Calculated properties

hafnium tungsten ruthenium carbide (HfWRuC) (P-6m2, #187), Mo_W defect, substitution level 1/8 | r²SCAN | substitution energy: 0.0 eV
chalcopyrite-type zinc tin antimonide, Cd_Sn defect, substitution level 1/8 | HSE | calculated widest gap near the Fermi level: 0.353 eV | calculated gap between filled and empty levels: 0.000 eV [observed: undoped ZnSnSb2 (chalcopyrite, I-42d): band gap 0.4 eV]
Sr8Si3GeO16 (P1) | SevenNet-0+D3(BJ) (machine-learned potential) | formation energy: -3.0 eV/atom
C3 N2 Nb1 Ti4 (R-3m, #166), Cr_Ti defect (site 1 of 2), substitution level 1/16 | r²SCAN | substitution energy: 2.4 eV
14H-PbI2 (P3m1), sheet, 3 layers | r²SCAN+rVV10 | electron affinity: 3.8 eV
Nb5Se2 (I4/mmm) | HSE06+D3(BJ) | density of states within about 0.4 eV of the Fermi level: 0.466 states/eV per atom
TaPt2Pd (Pmmn) | r²SCAN | density of states within about 0.4 eV of the Fermi level: 0.435 states/eV per atom
titanium vanadium carbide (TiV2C2) (R-3m, #166), (11-20) face, 5.9 Å thick film | HSE | calculated band gap: 0.0 eV
S4 Sb6 Te5 (Cm, #8) | r²SCAN+D3(BJ) | formation energy: -0.2 eV/atom
cadmium mercury zinc sulfide (Cd3HgZn6S10) (Pm, #6) | SevenNet-l3i5 (machine-learned potential) | energy of mixing from Hg2Zn3S5 and Cd2Zn3S5 in the R3m structure: 0.388 meV/atom
germanium monotelluride (GeTe), nanosheet | r²SCAN | electron affinity: 3.6 eV
indium tin sulfide (In2SnS) (I-42d, #122), (110) face, 4.4 Å thick film | MS0 | electron affinity: 3.6 eV
calcium cobalt oxide (Ca3Co2O6) (R-3c, #167), Mn_Co defect (site 1 of 2), substitution level 1/8 | BLYP | net spin moment of the cell: 14 μB | largest spin moment on one atom: 2.673 μB
Br1 Cl1 Sn1 (Pnma, #62), neutral Cl_i defect, 24 atoms/cell | LDA (remark: doubtful) | calculated widest gap near the Fermi level: 1.272 eV
InGa5TeSe5, sheet | HSE (remark: doubtful) | electron affinity: 3.5 eV
MgScCu2 intermetallic (P63/mmc, #194), (10-10) face, 11.4 Å thick film | LDA | density of states within about 0.2 eV of the Fermi level: 0.760 states/eV per atom
titanium gallium fluoride (TiGa2F8) (C2/m, #12), Pb_Ga defect, substitution level 1/6 | DSH (remark: doubtful) | calculated widest gap near the Fermi level: 3.002 eV
InAl3P4 (Cm), (010) surface, 9.8 Å film | mBEEF | ionization potential: 6.1 eV
Cs2 Li1 O4 P1 (Cmc21, #36), Mg_Li defect, substitution level 1/4 | r²SCAN+D3(BJ)-ATM | net spin moment of the cell: 1 μB | largest spin moment on one atom: 0.043 μB
PdNiSn intermetallic (P-62m, #189), (10-10) face, 6.1 Å thick film | SG4 | calculated band gap: 0.0 eV
ordered Cd0.25Hg0.75As2 (C222, #21) | PET-OMat-S (machine-learned potential) | highest zone-centre vibration of the computed cell: 239.9 cm⁻¹ | energy of mixing from CdAs2 and HgAs2 in the I4122 structure: 2.300 meV/atom
Pt3 Se5 Te1, nanosheet | vdW-DF3-opt2 (remark: doubtful) | electron affinity: 4.7 eV
Ta10W intermetallic (C2/m, #12), (001) face, 12.3 Å thick film | GGA-PBEsol | density of states within about 0.2 eV of the Fermi level: 1.244 states/eV per atom
SrMg7Al5 intermetallic (Cm, #8), neutral V_Mg defect (next to 5 Al, 8 Mg and 1 Sr), 26 atoms/cell | OFR2 | density of states within about 0.4 eV of the Fermi level: 0.414 states/eV per atom
C1 Cr1 Hf1 N1 (P4/mmm, #123), Pb_Hf defect, substitution level 1/8 | HSE | density of states within about 0.4 eV of the Fermi level: 0.067 states/eV per atom | net spin moment of the cell: 0.000 μB | largest spin moment on one atom: 2.646 μB
Cd4 Ge1 O16 Sn5 (P-1, #2), neutral V_O defect (site 4 of 8), vs. pure elements, 52 atoms/cell | LDA (remark: doubtful: it includes the strain energy of another functional's geometry) | formation energy: 3.8 eV
tin platinum sulfide (Sn2PtS6) (C2/m, #12) | GW (G0W0 from r²SCAN) | calculated smallest direct gap: 2.490 eV
Hf2Au3 (I4/mmm), (110) surface, 4.9 Å film | HSE (remark: doubtful: it includes the strain energy of another functional's geometry) | surface energy: 1.4 J/m2
Sc3RhIn3Sn2 intermetallic (P-62m, #189) | PET-OMAD-S (machine-learned potential) | shear modulus (Hill average): 31.08 GPa | Young's modulus (Hill average): 82.41 GPa | elastic constant C11: 117.6 GPa | elastic constant C12: 72.03 GPa | elastic constant C13: 55.59 GPa | elastic constant C33: 110.8 GPa
HfZrSn2S8 (I-4m2), neutral Hf-on-Sn antisite (site 1 of 2), 24-atom cell | GW (G0W0 from r²SCAN) | calculated widest gap near the Fermi level: 2.571 eV | calculated gap between filled and empty levels: 2.571 eV
CaLaCuTe3 (P21/m) | GGA-PBEsol (remark: doubtful) | hole mass (harmonic mean over directions): 0.600 m_e
Lu2GeSiO7 (Cm), neutral Lu vacancy, 33-atom cell, from the pure elements | r²SCAN (remark: doubtful) | formation energy: 15.4 eV